* La3Ti3Al2C2 in P4mm: AM05 (remark: doubtful: it includes the strain energy of another functional's geometry) E$_{form}$ -0.16 eV atom⁻¹
* AlBN$_{2}$ in P$\bar{6}$m2: rVV10 E$_{form}$ -0.52 eV atom⁻¹
* SnMgGe$_{2}$N$_{4}$ in Cm: MACE-MPA-0+D3(BJ) (machine-learned potential) E$_{form}$ -0.26 eV atom⁻¹
* HgZn$_{2}$PAs in P4mm: PBE+D3(BJ) E$_{form}$ 0.12 eV atom⁻¹
* PbZrO$_{3}$ in Pnma: MACE-MPA-0 (machine-learned potential) (remark: doubtful) E$_{form}$ -2.59 eV atom⁻¹
* t-HfO$_{2}$: r²SCAN (remark: doubtful: it includes the strain energy of another functional's geometry) E$_{form}$ -3.88 eV atom⁻¹ [experiment: HfO2 (phase not stated): formation enthalpy = -266 kcal/mol, or -3.84 eV/atom (298 K)]
* K$_{3}$BiSbCl$_{9}$ in P3m1: PET-MAD-S 1.6 (machine-learned potential) E$_{form}$ -1.60 eV atom⁻¹
* CrWFe$_{2}$Ga$_{4}$Ge$_{4}$ in I$\bar{4}$2m: r²SCAN (remark: doubtful: it includes the strain energy of another functional's geometry) E$_{form}$ 0.05 eV atom⁻¹
* NaCuO in F$\bar{4}$3m: SevenNet-0 (machine-learned potential) E$_{form}$ -0.50 eV atom⁻¹
* WMoBi$_{2}$Br$_{2}$ in P$\bar{6}$m2: rev-vdW-DF2 E$_{form}$ 0.25 eV atom⁻¹
* CdZnO$_{2}$ in I4$_{1}$/amd: PBEsol E$_{form}$ -1.17 eV atom⁻¹
* CaZnO$_{2}$ in P$\bar{4}$m2: LDA E$_{form}$ -2.35 eV atom⁻¹
* alpha-WP$_{2}$: PBEsol E$_{form}$ -0.48 eV atom⁻¹
* Y$_{2}$Al$_{3}$BN$_{6}$ in P3m1: r²SCAN (remark: doubtful: it includes the strain energy of another functional's geometry) E$_{form}$ -1.16 eV atom⁻¹
* PdAuAgIn in F$\bar{4}$3m: PBEsol (remark: doubtful: it includes the strain energy of another functional's geometry) E$_{form}$ -0.25 eV atom⁻¹
* Li$_{2}$BiAsO$_{6}$ in R3: PBE (remark: doubtful: it includes the strain energy of another functional's geometry) E$_{form}$ -1.34 eV atom⁻¹
* GeBi$_{2}$In$_{2}$Se$_{7}$ in P$\bar{3}$m1: SevenNet-0 (machine-learned potential) (remark: doubtful: it includes the strain energy of another functional's geometry) E$_{form}$ -0.40 eV atom⁻¹
* InAlO$_{3}$ in R3: r²SCAN (remark: doubtful: it includes the strain energy of another functional's geometry) E$_{form}$ -2.47 eV atom⁻¹
* HfZrRu$_{3}$N$_{5}$ in Imm2: PET-OMat-S (machine-learned potential) E$_{form}$ -0.46 eV atom⁻¹
* Ca$_{2}$Sn$_{2}$Se$_{3}$Te$_{3}$ in Cm: SCAN (remark: doubtful: it includes the strain energy of another functional's geometry) E$_{form}$ -0.79 eV atom⁻¹
* BaCaSn2O6 in P4/mmm: PBEsol E$_{form}$ -2.23 eV atom⁻¹
* Li$_{3}$AlAs$_{2}$Mo$_{2}$O$_{14}$ in P$\bar{1}$: PBE E$_{form}$ -1.95 eV atom⁻¹
* IrNi2AgAl4 in P4/mmm: revTPSS (remark: doubtful: it includes the strain energy of another functional's geometry) E$_{form}$ -0.51 eV atom⁻¹
* CdCoO$_{2}$ in R3m: PBEsol (remark: not the ground state; doubtful: it includes the strain energy of another functional's geometry) E$_{form}$ -0.71 eV atom⁻¹
* SnGe$_{2}$O$_{6}$ in C222: PBEsol E$_{form}$ -1.52 eV atom⁻¹
* Mn$_{6}$IrPt in P$\bar{6}$m2: r²SCAN (remark: doubtful: it includes the strain energy of another functional's geometry) E$_{form}$ 0.18 eV atom⁻¹
* Ga$_{2}$PSb in P3m1: PBEsol E$_{form}$ -0.17 eV atom⁻¹
* DyScTe2 in R-3m: PBEsol E$_{form}$ -1.37 eV atom⁻¹
* Cd$_{3}$P$_{2}$ in Pn$\bar{3}$m: PET-OMat-S (machine-learned potential) E$_{form}$ 0.12 eV atom⁻¹ [experiment: Cd3P2 (P42/nmc): formation enthalpy = -27.4 kcal/mol (298 K)]
* CaRhO3 in Cmcm: SevenNet-0 (machine-learned potential) E$_{form}$ -1.72 eV atom⁻¹
* NbMoN$_{2}$ in P$\bar{3}$m1: r²SCAN (remark: doubtful: it includes the strain energy of another functional's geometry) E$_{form}$ -0.81 eV atom⁻¹
* Pb$_{3}$ZrTi$_{2}$O$_{9}$ in Pmm2: PW91 E$_{form}$ -2.49 eV atom⁻¹